Simulation summary

r²SCAN predicts that L10 manganese aluminum has a highest mode slope of 6.9 cm-1/GPa, a highest mode Gruneisen parameter of 2.04, a least Gruneisen parameter of modes from 50 cm-1 of 1.58 and a bulk modulus of 95 GPa. r2SCAN+rVV10 and r2SCAN predicts that barium hydride bromide (space group P4/nmm) has a strongest infrared line of 731 cm-1, a strongest infrared line's intensity of 2381 km/mol, a total infrared intensity of 3498 km/mol and a highest polar longitudinal frequency of 970 cm-1. r2SCAN+SOC predicts that electron carriers in hexagonal tungsten bronze-type aluminum trifluoride has a highest power factor over relaxation time (300 K) of 3.2 ×10¹⁰ W/(m K² s), a highest power factor over relaxation time (600 K) of 9.0 ×10¹⁰ W/(m K² s) and a highest power factor over relaxation time (900 K) of 16 ×10¹⁰ W/(m K² s). r2SCAN+U and HSE06 predicts that WNiDyNaO₆ (space group P2₁) has an elastic constant (C46) of -0.6 GPa.